Computed values

fluorinated monoclinic HfO₂(001) surface with 7.6 bridging F atoms per nm², N atom (bonded to 2 C and Hf, and to Hf of the surface; one of 2 alike) of intact adsorbed Hf(NMe2)4, surface coverage 0.95 nm⁻² by r²SCAN ΔSCF on r²SCAN+rVV10 geometries (remark: not checked against measurements; one of several forms of this termination; the surface is metastable, as it has a lower form) → core-level N 1s binding-energy shift (relative to N bonded to 2 C and Hf in gaseous Hf(NMe2)4) 0.61 eV, initial-state part of the N 1s shift (relative to N bonded to 2 C and Hf in gaseous Hf(NMe2)4) 1.67 eV, final-state (screening) part of the N 1s shift (relative to N bonded to 2 C and Hf in gaseous Hf(NMe2)4) -1.06 eV
IrO₂* → IrO* + O* on Ir(100) by RPBE//rev-vdW-DF2 → activation barrier from the adsorbed reactant 0.30 eV
pristine (111) facet of Au, ordered monolayer of the thiol C6H5F9S (R-SH → RS* + ½ H2, R = 1H,1H,2H,2H-perfluorohexyl), surface density 2.29 molecules per nm², 1 in each cell by rev-vdW-DF2 (remark: this kind of calculation missed its lab check; without the metal adatoms that real thiolates bind; without the herringbone reconstruction) → monolayer thickness (from the uncoated surface's top atom to the molecules', not counting H) 7.0 Å
Al₃Ni₂ in P-3m1, #164, D5_13, shear on the (10-11) plane in the [-12-10] direction, remaining stresses relaxed to zero by r2SCAN (remark: the indices depend on the axes' setting, which may be turned 180° about c from the usual one) → strain energy (at 1.4% shear strain) 0.8 meV/atom, strain energy (at 3.5% shear strain) 4.9 meV/atom, strain energy (at 7% shear strain) 19.6 meV/atom, strain energy (at 10.5% shear strain) 43.3 meV/atom, strain energy (at 14% shear strain) 75.3 meV/atom, strain energy (at 17.5% shear strain) 114.2 meV/atom
argutite (germanium dioxide), ruthenium-on-germanium substitution (Ru_Ge), total magnetic moment 3 μB for q = +1 and 2 μB for q = 0 by DD-r²SCAN (remark: such values missed their lab check) → vertical emission energy if radiative (electron capture at charge +1) 2.79 eV, vertical photoionization energy (electron release from charge 0) 4.29 eV, vertical emission energy if radiative (hole capture at charge 0) 0.71 eV, vertical photoionization energy (hole release from charge +1) 2.21 eV
AlMo₃ in Pm-3n, #223, vanadium-on-aluminum substitution, rich limits from the elemental reference phases or the onset of spontaneous vacancy formation, neglecting secondary compound phases by PBEsol on r²SCAN geometries (remark: not checked against measurements) → solution energy (Mo-rich, V from bulk V) 0.21 eV, solution energy (Al-rich, V from bulk V) 1.16 eV
amorphous In-Zn mixed oxide with a molar In-to-Zn ratio of 1:3, Zn atom (bonded to 3 O; to 4 O without the defect; 2.25 Å from the defect) at an O vacancy with one H 3.4 Å away (charge -1; as H on metal; the missing O was bonded to 3 In and 1 Zn; the metals nearest to the vacant site are In at 1.7 Å, Zn at 2.0 Å, Zn at 2.2 Å, Zn at 2.7 Å and Zn at 3.0 Å) by HSE06 on r²SCAN geometries (remark: such values missed their lab check; a learned potential made the glass; it may ionize in a larger cell; metals trap two of the electrons, and in HSE06 such forms are almost never as stable as charge +1) → quadrupole coupling C_Q of ⁶⁷Zn 47.1 MHz
amorphous In-Ga mixed oxide with a molar In-to-Ga ratio of 1:2, O atom (bonded to 1 In and 2 Ga; 3.96 Å from the defect) at an O vacancy holding one H (charge +1; as H on metal; the missing O was bonded to 2 In and 2 Ga; nearest metals Ga at 1.9 Å, In at 2.1 Å, In at 2.3 Å, Ga at 2.5 Å and Ga at 3.7 Å) by HSE06 on r²SCAN geometries (remark: such values missed their lab check; a learned potential made the glass; the structure isn't a minimum in HSE06) → quadrupole coupling C_Q of ¹⁷O 4.27 MHz
wurtzite aluminum nitride, lithium-magnesium pair (Li_Al–Mg_Al), charge -1, spin 1, about Cs symmetry, nucleus: Mg with 4 N at 2.01 to 2.05 Å, part of the defect, 2.02 Å from the atom with the most spin by r²SCAN on HSE06 geometries → quadrupole coupling eQVzz/h of ²⁵Mg 5.81 MHz, net spin on the atom (in its Voronoi cell) 0.002 electrons
subsurface interstitial F under the Si-terminated C49-TiSi2(021) surface, axes a < c < b, the most weakly bound atom of an adsorbed layer of 9.8 F atoms/nm² (8 per cell), with the others left on the surface, most stable site 2.37 to 4.73 Å deep by rev-vdW-DF2 (remark: the real surface would probably be partly covered by its own adatoms) → height of F above the clean surface's top atoms -3.14 Å, distance from F to the nearest Si 1.79 Å, distance from F to the nearest Ti 2.15 Å, distance from F to the nearest other F of the layer 4.46 Å, Bader charge of F -0.96 e
ordered Hf₀.₅Zr₀.₅O₂ in Pc, #7, aluminum-gallium pair (Al_Hf–Ga_Hf), polar orthorhombic phase, Hf and Zr in alternate (001) planes, charge -1, spin 1/2, about C1 symmetry, nucleus: Zr with 7 O at 2.02 to 2.31 Å, 2.22 Å from the atom with the most spin by HSE06 (remark: this charge is never the stable one; the isotropic part is numerically unsure by about 3 MHz; the isotropic part lacks core polarization) → isotropic ⁹¹Zr hyperfine coupling a 6.47 MHz
partially F-substituted Ge(111):H (one H per top Ge atom, 4.8 H nm⁻² exchanged for F), 1.25 nm² surface cell by r²SCAN+rVV10 → number of broken back bonds in the cell 0
amorphous In-Zn mixed oxide with a molar In-to-Zn ratio of 1:2, O atom (neighbours Zn at 2.01 Å (which has 4 O), Zn at 2.04 Å (5 O), Zn at 2.09 Å (4 O), In at 2.21 Å (5 O)), pristine structure from quench run 4, 1 eV line broadening, absolute energy scale set by the measured peak of ZnO by LAK with a full core hole on r²SCAN geometries (remark: such values missed their lab check; a learned potential made the glass) → onset of the O K-edge absorption (where the cross-section reaches 0.25 Mb) 531.62 eV, centroid of the O K-edge absorption (over 528 to 548 eV) 538.07 eV, peak energy of the O K-edge absorption (1st of 3 peaks) 534.0 eV, peak energy of the O K-edge absorption (2nd of 3 peaks) 537.5 eV, peak energy of the O K-edge absorption (3rd of 3 peaks) 541.6 eV
hydroxylated α-cristobalite SiO₂(101) (single silanols, 4.9 OH/nm²), Sb atom (in ClHSSb; bonded to Cl and S, and to O of the surface) of the adsorbed product of the step O-SbCl2* + H2S → O-SbCl(SH)* + HCl (earlier: SbCl3 binds at O-H and loses Cl as HCl), surface coverage 0.61 nm⁻² by r²SCAN on r²SCAN+rVV10 geometries (remark: the product may have lower forms) → Bader charge of Sb (ground state) 1.64 e
layered hexagonal Zn₀.₆₇Mg₀.₃₃O with its layers held flat and Se on 8.33% of the anion sites, 0 GPa, Zn₃₂Mg₁₆O₄₄Se₄ quasirandom supercell, single configuration by PBEsol (remark: not checked against measurements) → lattice constant a 3.514 Å, lattice constant c 4.520 Å
a-In–Ga–Zn–O with cation ratio In:Ga:Zn = 3:2:1, O atom (bonded to 1 In and 2 Ga; 2.57 Å from the defect) at interstitial H (charge -1; as H on metal; nearest metals Ga at 1.7 Å, Zn at 1.7 Å, Ga at 2.4 Å, In at 2.9 Å and In at 2.9 Å) by r2SCAN (remark: not checked against measurements; a learned potential made the glass; usually not the lowest form at this charge; without the cell's charged background, about 0.2 eV higher per unit of positive charge; with the core hole its sign may differ) → initial-state O 1s binding-energy shift (relative to its element's mean in the defect-free film) 0.01 eV, initial-state O 1s binding-energy shift (relative to the same atom without the defect) 0.04 eV